{"compound": "Ti5In2Sb", "space_group": "I4/mmm", "method": "r2SCAN", "states at Fermi level with spin-orbit coupling [per eV per atom]": 0.80}